DFT results

r2SCAN run on CoRh2 (P4/nmm) finished: 3d-projected electron count per Co site in the occupied bands = 7.6, mean energy of the filled cobalt 3d states measured from the Fermi level = -3.06 eV, 4d-projected electron count per Rh site in the occupied bands = 8.2, mean energy of the filled rhodium 4d states measured from the Fermi level = -3.06 eV
r2SCAN run on Au3Fe2Pd3 (Pmmm) finished: 3d-projected electron count per Fe site in the occupied bands = 6.4, mean energy of the filled iron 3d states measured from the Fermi level = -3.87 eV, 4d-projected electron count per Pd site in the occupied bands = 9.4, mean energy of the filled palladium 4d states measured from the Fermi level = -3.04 eV, 5d-projected electron count per Au site in the occupied bands = 9.7, mean energy of the filled gold 5d states measured from the Fermi level = -4.95 eV
r²SCAN+rVV10 run on Ba2Ag3AuSb4 (P-4m2) finished: 5p-projected electron count per Ba site in the occupied bands = 6.0, mean energy of the filled barium 5p states measured from the Fermi level = -13.79 eV, 4d-projected electron count per Ag site in the occupied bands = 9.8, mean energy of the filled silver 4d states measured from the Fermi level = -5.08 eV, 5d-projected electron count per Au site in the occupied bands = 9.8, mean energy of the filled gold 5d states measured from the Fermi level = -4.52 eV
r2SCAN run on AsPt4Sn3Sr2 (P-4m2) finished: 5d-projected electron count per Pt site in the occupied bands = 9.1, mean energy of the filled platinum 5d states measured from the Fermi level = -3.49 eV, 5s-projected electron count per Sn site in the occupied bands = 1.5, mean energy of the filled tin 5s states measured from the Fermi level = -7.84 eV, 5p-projected electron count per Sn site in the occupied bands = 2.9, mean energy of the filled tin 5p states measured from the Fermi level = -3.41 eV
r²SCAN+rVV10 run on CuSbSe3Sn (P21/m) finished: 3d-projected electron count per Cu site in the occupied bands = 9.8, normalized first moment of the occupied Cu 3d projected density of states about the VBM = -2.37 eV, 5s-projected electron count per Sn site in the occupied bands = 1.9, normalized first moment of the occupied Sn 5s projected density of states about the VBM = -6.22 eV, 5p-projected electron count per Sn site in the occupied bands = 1.7, 5s-projected electron count per Sb site in the occupied bands = 1.9
r2SCAN run on GaMgRhZr (F-43m) finished: 4p-projected electron count per Ga site in the occupied bands = 2.7, mean energy of the filled gallium 4p states measured from the Fermi level = -2.86 eV
r²SCAN+rVV10 run on C9H8N2 (Pc) finished: 2p-projected electron count per C site in the occupied bands = 2.8, normalized first moment of the occupied C 2p projected density of states about the VBM = -5.06 eV, 1s-projected electron count per H site in the occupied bands = 0.7, normalized first moment of the occupied H 1s projected density of states about the VBM = -6.57 eV, 2p-projected electron count per N site in the occupied bands = 3.6, normalized first moment of the occupied N 2p projected density of states about the VBM = -5.03 eV
r2SCAN run on RuYZn (Pnma) finished: 4d-projected electron count per Y site in the occupied bands = 2.1, mean energy of the filled yttrium 4d states measured from the Fermi level = -2.03 eV, 4d-projected electron count per Ru site in the occupied bands = 7.8, mean energy of the filled ruthenium 4d states measured from the Fermi level = -1.48 eV, 3d-projected electron count per Zn site in the occupied bands = 9.9, mean energy of the filled zinc 3d states measured from the Fermi level = -6.97 eV
r2SCAN run on AgAuBaF6 (C2) finished: 4d-projected electron count per Ag site in the occupied bands = 9.8, normalized first moment of the occupied Ag 4d projected density of states about the VBM = -2.08 eV, 5p-projected electron count per Ba site in the occupied bands = 6.0, normalized first moment of the occupied Ba 5p projected density of states about the VBM = -11.05 eV, 5d-projected electron count per Au site in the occupied bands = 8.7, normalized first moment of the occupied Au 5d projected density of states about the VBM = -5.15 eV
r2SCAN run on AgCsF3 (I4/mcm) finished: 5p-projected electron count per Cs site in the occupied bands = 5.9, normalized first moment of the occupied Cs 5p projected density of states about the VBM = -6.40 eV, 4d-projected electron count per Ag site in the occupied bands = 9.3, normalized first moment of the occupied Ag 4d projected density of states about the VBM = -2.97 eV, 2p-projected electron count per F site in the occupied bands = 5.7, normalized first moment of the occupied F 2p projected density of states about the VBM = -3.40 eV
r2SCAN run on Ge2Ti2W (P4/mbm) finished: 3d-projected electron count per Ti site in the occupied bands = 3.0, mean energy of the filled titanium 3d states measured from the Fermi level = -2.25 eV, 5d-projected electron count per W site in the occupied bands = 5.1, mean energy of the filled tungsten 5d states measured from the Fermi level = -2.34 eV, 4s-projected electron count per Ge site in the occupied bands = 1.3, mean energy of the filled germanium 4s states measured from the Fermi level = -9.95 eV
r²SCAN+rVV10 run on AsInS4 (I-4) finished: 3p-projected electron count per S site in the occupied bands = 4.5, normalized first moment of the occupied S 3p projected density of states about the VBM = -2.07 eV
r²SCAN+rVV10 run on Au3Bi4Ce3 (I-43d) finished: 5d-projected electron count per Ce site in the occupied bands = 2.1, normalized first moment of the occupied Ce 5d projected density of states about the VBM = -2.45 eV, 4f-projected electron count per Ce site in the occupied bands = 1.2, normalized first moment of the occupied Ce 4f projected density of states about the VBM = -0.24 eV, 5d-projected electron count per Au site in the occupied bands = 9.6, normalized first moment of the occupied Au 5d projected density of states about the VBM = -4.97 eV
r2SCAN run on O6Ta2Zn (Imm2) finished: 3d-projected electron count per Zn site in the occupied bands = 9.9, normalized first moment of the occupied Zn 3d projected density of states about the VBM = -4.61 eV, 5d-projected electron count per Ta site in the occupied bands = 2.3, normalized first moment of the occupied Ta 5d projected density of states about the VBM = -3.93 eV, 2p-projected electron count per O site in the occupied bands = 5.0, normalized first moment of the occupied O 2p projected density of states about the VBM = -2.59 eV
r2SCAN run on Ca2Cu3PdSb4 (P-4m2) finished: 5p-projected electron count per Sb site in the occupied bands = 4.0, mean energy of the filled antimony 5p states measured from the Fermi level = -3.41 eV
r2SCAN run on MnAgZn4 (P4/mmm) finished: 3d-projected electron count per Mn site in the occupied bands = 5.8, mean energy of the filled manganese 3d states measured from the Fermi level = -3.18 eV, 4d-projected electron count per Ag site in the occupied bands = 9.9, mean energy of the filled silver 4d states measured from the Fermi level = -5.47 eV, 3d-projected electron count per Zn site in the occupied bands = 10, mean energy of the filled zinc 3d states measured from the Fermi level = -7.86 eV